Calculated properties

1. MgPb4Se5 (space group C2/m): HISS+SOC calculated bandgap 0.67 eV
2. NaLiZnTe2 (space group P3m1), (11-20) surface, 6.6 Å film: PET-MAD-S 1.6 (machine-learned potential) surface energy per unit area 0.34 J/m²
3. GeZr2 (space group I4/mcm, tetragonal): PBEsol frequency of the lowest Γ-point optical mode (negative values denote imaginary frequencies) 128.7 cm^-1
4. Hf2Pt2Se5Te3 (space group Pm, monoclinic), Sb_Se (site 3 of 5), 1 out of 10: r2SCAN+D3(BJ) density of states within about 0.4 eV of the Fermi energy 0.231 states/eV per atom
5. Mg5O6Zn (space group R32, rhombohedral), H_O (site 1 of 3), 1 out of 24: HSE06 (remark: doubtful: it includes the strain energy of another functional's geometry) energy of substitution 6.89 eV
6. S3SrY2 (11-20) surface (space group P-3m1, trigonal), 4.0 Å thick film: PBEsol (remark: doubtful: the gap is so narrow that the bands may be crossed or inverted) calculated lowest direct band-gap energy E_dir 0.135 eV
7. Sc6InGaAl4N12 (space group Cm): PBEsol (remark: doubtful: it relaxed to a cell whose proportions differ from the given one's by over 8%) electron effective mass m* 1.16 mₑ
8. TaCu5 (space group P4/mmm), (101) surface, 10.5 Å film: HSE06 density of states within about 0.2 eV of the Fermi energy 0.400 states/eV per atom
9. Sc2SbS (space group Pnma): vdW-DF-cx (remark: doubtful: it includes the strain energy of another functional's geometry) enthalpy of formation -1.60 eV atom⁻¹
10. Ca2In7Rh2Sn (space group Pmm2, orthorhombic), middle one of the dopant pairs: r²SCAN shortest Sn–Sn distance 4.289 angstrom
11. CoCu2Pt3 (space group Pmm2, orthorhombic): PBEsol+DMFT largest paramagnetic-state d-shell local moment at long times 1.523 μ_B, maximum instantaneous local moment of a d shell 1.847 μ_B, quasiparticle mass renormalization 2.891
12. Al2Ga2Li4Se3Te5 (space group P1, triclinic): PBEsol electron effective mass m* 0.48 mₑ
13. IrRu4 (space group P-6m2, hexagonal), Co_Ru (site 4 of 5), Co doping level: 12.5%: PBEsol density of states within about 0.4 eV of the Fermi energy 0.896 states/eV per atom, spin polarisation in the vicinity of the Fermi level -1.09 %, M_tot per cell 1.125 μ_B, maximum spin magnetic moment on a single atom 1.128 μ_B
14. BaIrO6Sc (11-20) surface (space group P312, trigonal), 10.6 Å thick film: PBEsol net magnetic moment μ 0.11 μB per atom
15. Ti3Ir (space group Immm), (010) surface, 8.8 Å film: PET-OMat-S (machine-learned potential) surface energy per unit area 1.96 J/m²
16. BiGaInSn5 (space group P4/mmm, tetragonal): GAM (remark: doubtful: it includes the strain energy of another functional's geometry) In6GaBi–Sn6GaBi mixing energy (P4/mmm endmembers as reference) 5.997 meV per atom